Computed values

Formula & System & Method & Remark & Result \\
\hline
hydrogenated amorphous silicon, with 10% H (modelled as H12Si108) & reaction Si-Si + H2 → Si-H + H-Si of one molecule with one Si-Si bond, at one 2.36 Å bond picked as typical, with the attacked Si bonded to 4 Si, and the leaving Si to 4 Si at angles of 88°, 102° and 111° to the bond & transition-state theory on r²SCAN+rVV10 & not checked against measurements; a learned potential made the glass; other bonds change too; no tunnelling or back reaction & log10 of the frequency factor in s⁻¹ at 25 °C, zero-point term included 13.6; log10 of the reaction rate constant k in s⁻¹ at 400 °C, starting from the molecular precursor state beside the bond 1.0; log10 of the frequency factor in s⁻¹ at 400 °C, zero-point term included 12.6; log10 of the reaction rate constant k in s⁻¹ at 900 °C, starting from the molecular precursor state beside the bond 5.6; log10 of the frequency factor in s⁻¹ at 900 °C, zero-point term included 12.3 \\
hydrogenated amorphous silicon carbonitride (SiCN:H) with 39% H (modelled as Si36N22C28H54) & reaction Si-CH3 + H2S → Si-SH + CH4 of one molecule with one Si-CH3 bond, at one 1.87 Å bond picked for a low transition state, with the attacked Si bonded to 1 N and 3 C, and the leaving C to 3 H and 1 Si at angles of 111°, 111° and 112° to the bond & transition-state theory on r²SCAN+rVV10 & not checked against measurements; the glass is a bond-switching model; the highest of 2 saddles; a higher saddle may lie on the way; no tunnelling or back reaction & log10 of the frequency factor in s⁻¹ at 25 °C, zero-point term included 13.4; log10 of the reaction rate constant k in s⁻¹ at 400 °C, starting from the molecular precursor state beside the bond 0.9; log10 of the rate in s⁻¹, normalized per bond, at the equilibrium gas loading for 1 bar and 400 °C -4.2; log10 of the frequency factor in s⁻¹ at 400 °C, zero-point term included 12.9; log10 of the reaction rate constant k in s⁻¹ at 900 °C, starting from the molecular precursor state beside the bond 5.8; log10 of the rate in s⁻¹, normalized per bond, at the equilibrium gas loading for 1 bar and 900 °C 0.3 \\
phosphosilicate glass with one P to eight Si (modelled as Si32P4O74) & reaction Si-O + H2O → Si-OH + H-O of one molecule with one Si-O bond, at one 1.62 Å bond picked as typical, with the attacked Si bonded to 4 O, and the leaving O to 2 Si at an angle of 137° to the bond & transition-state theory on r²SCAN+rVV10 & not checked against measurements; the glass is a bond-switching model; no tunnelling or back reaction & log10 of the frequency factor in s⁻¹ at 25 °C, zero-point term included 14.3; log10 of the reaction rate constant k in s⁻¹ at 400 °C, starting from the molecular precursor state beside the bond -0.6; log10 of the frequency factor in s⁻¹ at 400 °C, zero-point term included 13.2; log10 of the reaction rate constant k in s⁻¹ at 900 °C, starting from the molecular precursor state beside the bond 4.9; log10 of the frequency factor in s⁻¹ at 900 °C, zero-point term included 12.8 \\
amorphous SiO₂ (densified) & reaction Si-O + H2O → Si-OH + H-O of one molecule with one Si-O bond, attack at the Si of one SiO4 unit, 1.62 Å bond taken as typical, leaving O shared by 2 Si with a bridging angle of 137° & transition-state theory on r²SCAN+rVV10 & not checked against measurements; the glass is a bond-switching model; other bonds change too; includes the molecule's move from another atom, where it may react more easily; rough, as the saddle's unstable mode wasn't resolved; the attacked bond doesn't fully break; no tunnelling or back reaction & log10 of the frequency factor in s⁻¹ at 25 °C, zero-point term included 13.7; log10 of the reaction rate constant k in s⁻¹ at 400 °C, starting from the molecular precursor state beside the bond -1.4; log10 of the frequency factor in s⁻¹ at 400 °C, zero-point term included 13.5; log10 of the reaction rate constant k in s⁻¹ at 900 °C, starting from the molecular precursor state beside the bond 5.0; log10 of the frequency factor in s⁻¹ at 900 °C, zero-point term included 13.6 \\
low-k organosilicate glass (SiCOH) with a 1:1 CH3:Si ratio (Si₂₂C₂₂O₃₃H₆₆ supercell) & reaction Si-CH3 + H2O → Si-OH + CH4 of one molecule with one Si-CH3 bond, for one representative 1.84 Å Si–C bond, attacked Si coordinated by 3 O and 1 C, leaving C by 3 H and 1 Si, at 109°, 112° and 112° to the breaking bond & transition-state theory on r²SCAN+rVV10 & not checked against measurements; the glass is a bond-switching model; no tunnelling or back reaction & log10 of the frequency factor in s⁻¹ at 25 °C, zero-point term included 14.5; log10 of the reaction rate constant k in s⁻¹ at 400 °C, starting from the molecular precursor state beside the bond -2.1; log10 of the rate in s⁻¹, normalized per bond, at the equilibrium gas loading for 1 bar and 400 °C -7.9; log10 of the frequency factor in s⁻¹ at 400 °C, zero-point term included 13.2; log10 of the reaction rate constant k in s⁻¹ at 900 °C, starting from the molecular precursor state beside the bond 4.1; log10 of the rate in s⁻¹, normalized per bond, at the equilibrium gas loading for 1 bar and 900 °C -2.3 \\
porous organosilicate glass (SiCOH) with a CH3:Si ratio of 2:3 (Si₂₇C₁₈O₄₅H₅₄ model) & reaction Si-CH3 + H2O → Si-OH + CH4 of one molecule with one Si-CH3 bond, for one 1.84 Å Si–C bond selected for low transition-state energy, attacked Si coordinated by 3 O and 1 C, leaving C by 3 H and 1 Si, at 110°, 111° and 111° to the breaking bond & transition-state theory on r²SCAN+rVV10 & not checked against measurements; the glass is a bond-switching model; no tunnelling or back reaction & log10 of the frequency factor in s⁻¹ at 25 °C, zero-point term included 13.7; log10 of the reaction rate constant k in s⁻¹ at 400 °C, starting from the molecular precursor state beside the bond -2.1; log10 of the frequency factor in s⁻¹ at 400 °C, zero-point term included 12.5; log10 of the reaction rate constant k in s⁻¹ at 900 °C, starting from the molecular precursor state beside the bond 3.7; log10 of the frequency factor in s⁻¹ at 900 °C, zero-point term included 12.1 \\
Si₂₈B₆P₄O₇₅ model of BPSG with three B and two P for every 14 Si & reaction P-O + H2 → P-H + H-O of one molecule with one P-O bond, one scissile bond (1.58 Å, chosen for a low TS), attacked P center bound to 4 O, leaving-group O to 1 P and 1 Si at 122° to the scissile bond & transition-state theory on r²SCAN+rVV10 & not checked against measurements; the glass is a bond-switching model; the highest of 3 saddles; the H passes by way of another atom; a higher saddle may lie on the way; no tunnelling or back reaction & log10 of the frequency factor in s⁻¹ at 25 °C, zero-point term included 10.2; log10 of the reaction rate constant k in s⁻¹ at 400 °C, starting from the molecular precursor state beside the bond 2.6; log10 of the rate in s⁻¹, normalized per bond, at the equilibrium gas loading for 1 bar and 400 °C -1.8; log10 of the frequency factor in s⁻¹ at 400 °C, zero-point term included 10.5; log10 of the reaction rate constant k in s⁻¹ at 900 °C, starting from the molecular precursor state beside the bond 5.8; log10 of the rate in s⁻¹, normalized per bond, at the equilibrium gas loading for 1 bar and 900 °C 1.6 \\
x = 1.5 composition of a-SiOₓ modeled by Si₄₄O₆₆ & reaction Si-Si + H2O → Si-OH + H-Si of one molecule with one Si-Si bond, at one 2.41 Å bond picked for a low transition state, with the attacked Si bonded to 2 O and 2 Si, and the leaving Si to 4 Si at angles of 97°, 118° and 121° to the bond & transition-state theory on r²SCAN+rVV10 & not checked against measurements; the glass is a bond-switching model; no tunnelling or back reaction & log10 of the frequency factor in s⁻¹ at 25 °C, zero-point term included 14.6; log10 of the reaction rate constant k in s⁻¹ at 400 °C, starting from the molecular precursor state beside the bond 4.1; log10 of the rate in s⁻¹, normalized per bond, at the equilibrium gas loading for 1 bar and 400 °C -3.5; log10 of the frequency factor in s⁻¹ at 400 °C, zero-point term included 13.2; log10 of the reaction rate constant k in s⁻¹ at 900 °C, starting from the molecular precursor state beside the bond 7.5; log10 of the rate in s⁻¹, normalized per bond, at the equilibrium gas loading for 1 bar and 900 °C 0.1 \\
hydrogenated amorphous silicon carbide (SiC:H) with 42% H (modelled as Si40C44H60) & reaction Si-CH3 + HF → Si-F + CH4 of one molecule with one Si-CH3 bond, at one 1.88 Å bond picked as typical, with the attacked Si bonded to 1 H and 3 C, and the leaving C to 3 H and 1 Si at angles of 109°, 111° and 115° to the bond & transition-state theory on r²SCAN+rVV10 & not checked against measurements; the glass is a bond-switching model; no tunnelling or back reaction & log10 of the frequency factor in s⁻¹ at 900 °C, zero-point term included 13.5 \\
hybrid organosilica glass (SiCOH) with CH₂ substituted for one in four bridging oxygens (simulation cell Si₃₂C₁₆O₄₈H₃₂) & reaction Si-O + H2 → Si-H + H-O of one molecule with one Si-O bond, attack at the Si of one SiO4 unit, 1.63 Å bond taken as typical, leaving O shared by 2 Si with a bridging angle of 144° & transition-state theory on r²SCAN+rVV10 & not checked against measurements; the glass is a bond-switching model; no tunnelling or back reaction & log10 of the frequency factor in s⁻¹ at 900 °C, zero-point term included 8.7 \\
amorphous Si2N2O & reaction Si-N + NH3 → Si-NH2 + H-N of one molecule with one Si-N bond, at one 1.75 Å bond picked as typical, with the attacked Si bonded to 4 N, and the leaving N to 3 Si at angles of 90° and 151° to the bond & transition-state theory on r²SCAN+rVV10 & not checked against measurements; a learned potential made the glass; other bonds change too; the highest of 2 saddles; includes the molecule's move from another atom, where it may react more easily; leaves out any barrier to the bond's final parting; no tunnelling or back reaction & log10 of the frequency factor in s⁻¹ at 25 °C, zero-point term included 15.5; log10 of the reaction rate constant k in s⁻¹ at 400 °C, starting from the molecular precursor state beside the bond -4.3; log10 of the frequency factor in s⁻¹ at 400 °C, zero-point term included 14.1; log10 of the reaction rate constant k in s⁻¹ at 900 °C, starting from the molecular precursor state beside the bond 3.2; log10 of the frequency factor in s⁻¹ at 900 °C, zero-point term included 13.7 \\
silicon-rich a-SiN:H ([H] = 13 at.%, cell composition Si₅₂N₅₆H₁₆) & reaction Si-Si + HF → Si-F + H-Si of one molecule with one Si-Si bond, for a typical Si–Si bond of 2.33 Å, with 3 N and 1 Si neighbors on the attacked atom and 2 N and 2 Si on the leaving atom, whose other bonds make angles of 102°, 111° and 134° with this bond & transition-state theory on r²SCAN+rVV10 & not checked against measurements; the glass is a bond-switching model; other bonds change too; no tunnelling or back reaction & log10 of the frequency factor in s⁻¹ at 900 °C, zero-point term included 13.0 \\